Calculated properties

## reactant complex for gas-phase abstraction from Al(C2H5)3 by CF3 to give Al(CH3CH)(C2H5)2 and CHF3, spin multiplicity 2
ωB97X-D3(BJ) results
molar entropy at 298 K and 1 bar referenced to the isolated reactants: -152.3 J/(mol K)
aluminum–carbon interatomic distance for the additional bond joining the reactants: 2.04 angstrom
MBO of the extra Al–C bond between the two reactants: 0.84
Hirshfeld group charge Q of the atoms originating from the first reactant: 0.29 e
integrated spin density on the atoms of reactant 1: 0.98

## reactant complex of the gas-phase ligand exchange Ta((CH3)3CN)(N(CH3)2)3 + Al(CH3)3 → Ta((CH3)3CN)(N(CH3)2)2(CH3) + Al(N(CH3)2)(CH3)2, in the singlet electronic state
ωB97X-D3(BJ) results
molar entropy at 298 K and 1 bar referenced to the isolated reactants: -205.1 J/(mol K)
Hirshfeld group charge Q of the atoms originating from the first reactant: 0.34 e

## reactant complex of the gas-phase protolysis TaH3Cp2 + HI → TaH2Cp2I + H2, in the singlet electronic state
ωB97X-D3(BJ) results
molar entropy at 298 K and 1 bar referenced to the isolated reactants: -136.7 J/(mol K)
Hirshfeld group charge Q of the atoms originating from the first reactant: 0.10 e

## reactant complex of the gas-phase ligand exchange Mo(CH2CHCH2)Cp(CO)2 + AlI3 → MoCpI(CO)2 + Al(CH2CHCH2)I2, in the singlet electronic state
ωB97X-D3(BJ) results
molar entropy at 298 K and 1 bar referenced to the isolated reactants: -183.1 J/(mol K)
oxygen–aluminum interatomic distance for the additional bond joining the reactants: 1.90 angstrom
MBO of the extra O–Al bond between the two reactants: 0.61
Hirshfeld group charge Q of the atoms originating from the first reactant: 0.30 e

## product adduct in the gas-phase ligand-exchange reaction of Rh(CH2CHCH2)3 with GeH4 to give RhH(CH2CHCH2)2 and GeH3CH2CHCH2, in the singlet electronic state
ωB97X-D3(BJ) results
molar entropy at 298 K and 1 bar referenced to the isolated reactants: -149.4 J/(mol K)
Hirshfeld group charge Q of the atoms originating from the first reactant: 0.01 e

## intermediate of the gas-phase abstraction MoI4 + CH3 → MoI3 + CH3I, quartet, with both the old and the new bonds, off the path
ωB97X-D3(BJ) results
molar entropy at 298 K and 1 bar referenced to the isolated reactants: -118.3 J/(mol K)
Hirshfeld group charge Q of the atoms originating from the first reactant: -0.10 e
integrated spin density on the atoms of reactant 1: 2.99

## product complex of the gas-phase protolysis YCp3 + HCl → YCp2Cl + CpH, in the singlet electronic state
ωB97X-D3(BJ) results
molar entropy at 298 K and 1 bar referenced to the isolated reactants: -111.6 J/(mol K)
Hirshfeld group charge Q of the atoms originating from the first reactant: 0.29 e

## intermediate minimum on the potential energy surface for the gas-phase ligand exchange RuHCl(CO)3 + BH3 → RuH2(CO)3 + BH2Cl, singlet state, after bond formation but before bond cleavage
ωB97X-D3(BJ) results
molar entropy at 298 K and 1 bar referenced to the isolated reactants: -159.8 J/(mol K)
ruthenium–boron interatomic distance for the additional bond joining the reactants: 2.46 angstrom
MBO of the extra Ru–B bond between the two reactants: 0.22
Hirshfeld group charge Q of the atoms originating from the first reactant: 0.23 e

## reactant complex (RC) of the protolysis In(CH3O)F2(g) + CH3OH(g) → In(CH3O)2F(g) + HF(g), in the singlet electronic state
ωB97X-D3(BJ) results
molar entropy at 298 K and 1 bar referenced to the isolated reactants: -149.2 J/(mol K)
Hirshfeld group charge Q of the atoms originating from the first reactant: -0.23 e

## reactant complex of the gas-phase abstraction Ta((CH3)3CN)(N(CH3)2)3 + OH → Ta(CH3C(CH2)(CH3)N)(N(CH3)2)3 + H2O, spin multiplicity 2
ωB97X-D3(BJ) results
molar entropy at 298 K and 1 bar referenced to the isolated reactants: -133.6 J/(mol K)
tantalum–oxygen interatomic distance for the additional bond joining the reactants: 1.99 angstrom
MBO of the extra Ta–O bond between the two reactants: 1.02
Hirshfeld group charge Q of the atoms originating from the first reactant: 0.23 e
integrated spin density on the atoms of reactant 1: 1.00

## reactant complex of the gas-phase protolysis CuI + (CH3)3CNH2 → Cu((CH3)3CNH) + HI, in the singlet electronic state
ωB97X-D3(BJ) results
molar entropy at 298 K and 1 bar referenced to the isolated reactants: -154.1 J/(mol K)
Hirshfeld group charge Q of the atoms originating from the first reactant: -0.25 e

## the product complex of the gas-phase ligand exchange TiHCl3 + SiH4 → TiH2Cl2 + SiH3Cl, singlet
ωB97X-D3(BJ) results
molar entropy at 298 K and 1 bar referenced to the isolated reactants: -123.1 J/(mol K)
Hirshfeld group charge Q of the atoms originating from the first reactant: -0.11 e

## the product complex of the gas-phase protolysis Ir(Me-amd)(CO)2 + HCOOH → Ir(HCOO)(CO)2 + HMe-amd, singlet; HMe-amd: N,N'-dimethylacetamidine, Me-amd: N,N'-dimethylacetamidinate
ωB97X-D3(BJ) results
molar entropy at 298 K and 1 bar referenced to the isolated reactants: -174.0 J/(mol K)
Hirshfeld group charge Q of the atoms originating from the first reactant: 0.27 e

## product complex of the gas-phase protonolysis V(N(CH3)2)4 + N2H4 → V(N(CH3)2)3(NH2NH) + HN(CH3)2, spin multiplicity 2
ωB97X-D3(BJ) results
molar entropy at 298 K and 1 bar referenced to the isolated reactants: -154.6 J/(mol K)
Hirshfeld group charge Q of the atoms originating from the first reactant: -0.08 e
integrated spin density on the atoms of reactant 1: 0.99

## reactant complex (RC) of the protolysis HfF4(g) + CH3SH(g) → Hf(CH3S)F3(g) + HF(g), in the singlet electronic state
ωB97X-D3(BJ) results
molar entropy at 298 K and 1 bar referenced to the isolated reactants: -137.2 J/(mol K)
Hirshfeld group charge Q of the atoms originating from the first reactant: -0.27 e

## reactant complex (RC) of the protolysis Ti(OH)I3(g) + H2O(g) → Ti(OH)2I2(g) + HI(g), in the singlet electronic state
ωB97X-D3(BJ) results
remark: a structure keeps a stray imaginary mode
molar entropy at 298 K and 1 bar referenced to the isolated reactants: -138.7 J/(mol K)

## the reactant complex of the gas-phase protolysis Ti(CH3O)2F2 + CH3OH → Ti(CH3O)3F + HF, singlet
ωB97X-D3(BJ) results
molar entropy at 298 K and 1 bar referenced to the isolated reactants: -174.1 J/(mol K)
Hirshfeld group charge Q of the atoms originating from the first reactant: -0.21 e

## product complex of the gas-phase protolysis Ru(Me-amd)2(CO)2 + CH3CH(CH3)OH → Ru(CH3CH(CH3)O)(Me-amd)(CO)2 + HMe-amd, singlet; HMe-amd: N,N'-dimethylacetamidine, Me-amd: N,N'-dimethylacetamidinate
ωB97X-D3(BJ) results
molar entropy at 298 K and 1 bar referenced to the isolated reactants: -219.0 J/(mol K)
Hirshfeld group charge Q of the atoms originating from the first reactant: 0.21 e

## reactant complex (RC) of the protolysis NbCl5(g) + CH3CH2OH(g) → Nb(CH3CH2O)Cl4(g) + HCl(g), in the singlet electronic state
ωB97X-D3(BJ) results
molar entropy at 298 K and 1 bar referenced to the isolated reactants: -148.5 J/(mol K)
Hirshfeld group charge Q of the atoms originating from the first reactant: -0.20 e

## product adduct in the gas-phase ligand-exchange reaction of RhCl3 with SiH2I2 to give RhCl2I and SiH2ClI, in the singlet electronic state
ωB97X-D3(BJ) results
remark: a ground state's spin is unsure
molar entropy at 298 K and 1 bar referenced to the isolated reactants: -179.0 J/(mol K)

## intermediate minimum on the potential energy surface for the gas-phase ligand exchange IrCl(CO)3 + SiH2Cl2 → IrH(CO)3 + SiHCl3, singlet, Ir–Cl not yet broken, Ir–H already formed, no other reacting bond present
ωB97X-D3(BJ) results
molar entropy at 298 K and 1 bar referenced to the isolated reactants: -169.4 J/(mol K)
iridium–silicon interatomic distance for the additional bond joining the reactants: 2.38 angstrom
MBO of the extra Ir–Si bond between the two reactants: 0.75
Hirshfeld group charge Q of the atoms originating from the first reactant: 0.16 e

## reactant complex (RC) of the protolysis HfCl4(g) + CH3SH(g) → Hf(CH3S)Cl3(g) + HCl(g), in the singlet electronic state
ωB97X-D3(BJ) results
molar entropy at 298 K and 1 bar referenced to the isolated reactants: -144.4 J/(mol K)
Hirshfeld group charge Q of the atoms originating from the first reactant: -0.24 e

## product adduct in the gas-phase ligand-exchange reaction of MoH2Cl3 with AlH3 to give MoH3Cl2 and AlH2Cl, spin multiplicity 2
ωB97X-D3(BJ) (ωB97X-V for some structures) results
molar entropy at 298 K and 1 bar referenced to the isolated reactants: -154.9 J/(mol K)

## the product complex of the gas-phase protolysis Ru(CH2CHCH2)2(cod) + HI → Ru(CH2CHCH2)(cod)I + CH3CHCH2, singlet; cod: 1,5-cyclooctadiene
ωB97X-D3(BJ) results
molar entropy at 298 K and 1 bar referenced to the isolated reactants: -130.3 J/(mol K)
Hirshfeld group charge Q of the atoms originating from the first reactant: 0.24 e

## precursor complex in the gas-phase ligand metathesis of Mo(CH2CHCH2)4 with AlCl3 giving Mo(CH2CHCH2)3Cl and Al(CH2CHCH2)Cl2, in the singlet electronic state
ωB97X-D3(BJ) results
molar entropy at 298 K and 1 bar referenced to the isolated reactants: -155.8 J/(mol K)
Hirshfeld group charge Q of the atoms originating from the first reactant: 0.36 e

## the reactant complex of the gas-phase insertion SiCl(CH3)3 + SiHCl → CH3SiHClSiCl(CH3)CH3, singlet
ωB97X-D3(BJ) results
molar entropy at 298 K and 1 bar referenced to the isolated reactants: -149.6 J/(mol K)
chlorine–silicon interatomic distance for the additional bond joining the reactants: 2.55 angstrom
MBO of the extra Cl–Si bond between the two reactants: 0.39
Hirshfeld group charge Q of the atoms originating from the first reactant: 0.20 e

## the reactant complex of the gas-phase abstraction Cu(Me-amd) + Cl → Cu(CH3NC(CH3)NCH2) + HCl, doublet; Me-amd: N,N'-dimethylacetamidinate
ωB97X-D3(BJ) results
molar entropy at 298 K and 1 bar referenced to the isolated reactants: -113.5 J/(mol K)
copper–chlorine interatomic distance for the additional bond joining the reactants: 2.12 angstrom
MBO of the extra Cu–Cl bond between the two reactants: 1.02
Hirshfeld group charge Q of the atoms originating from the first reactant: 0.43 e
integrated spin density on the atoms of reactant 1: 0.92

## product adduct in the gas-phase ligand-exchange reaction of NbI5 with Al(C2H5)3 to give Nb(C2H5)I4 and Al(C2H5)2I, in the singlet electronic state
ωB97X-D3(BJ) results
molar entropy at 298 K and 1 bar referenced to the isolated reactants: -205.7 J/(mol K)
iodine–aluminum interatomic distance for the additional bond joining the reactants: 2.65 angstrom
MBO of the extra I–Al bond between the two reactants: 0.59
Hirshfeld group charge Q of the atoms originating from the first reactant: 0.15 e

## entrance-channel complex of the protolysis Ta(CH3)3Cl2(g) + CH3C(O)OH(g) → Ta(CH3C(O)O)(CH3)3Cl(g) + HCl(g), in the singlet electronic state
ωB97X-D3(BJ) results
molar entropy at 298 K and 1 bar referenced to the isolated reactants: -168.6 J/(mol K)
Hirshfeld group charge Q of the atoms originating from the first reactant: -0.15 e

## precursor complex in the gas-phase ligand metathesis of SiHCl(CH3)2 with BH3 giving SiH2ClCH3 and BH2CH3, in the singlet electronic state
ωB97X-D3(BJ) results
molar entropy at 298 K and 1 bar referenced to the isolated reactants: -145.7 J/(mol K)
silicon–boron interatomic distance for the additional bond joining the reactants: 2.16 angstrom
MBO of the extra Si–B bond between the two reactants: 0.36
hydrogen–boron interatomic distance for the additional bond joining the reactants: 1.28 angstrom
MBO of the extra H–B bond between the two reactants: 0.45
Hirshfeld group charge Q of the atoms originating from the first reactant: 0.19 e

## product adduct in the gas-phase ligand-exchange reaction of InCl3 with GeH4 to give InHCl2 and GeH3Cl, in the singlet electronic state
ωB97X-D3(BJ) results
molar entropy at 298 K and 1 bar referenced to the isolated reactants: -121.4 J/(mol K)
Hirshfeld group charge Q of the atoms originating from the first reactant: -0.17 e

## reactant complex of the gas-phase ligand exchange BHBr2 + BH3 → BH2Br + BH2Br, in the singlet electronic state
ωB97X-D3(BJ) results
molar entropy at 298 K and 1 bar referenced to the isolated reactants: -156.3 J/(mol K)
interatomic distance of the additional B···B contact between the reactants: 1.76 angstrom
Mayer bond order (MBO) of the additional B···B interaction between the reactants: 0.46
hydrogen–boron interatomic distance for the additional bond joining the reactants: 1.31 angstrom
MBO of the extra H–B bond between the two reactants: 0.47
Hirshfeld group charge Q of the atoms originating from the first reactant: 0.00 e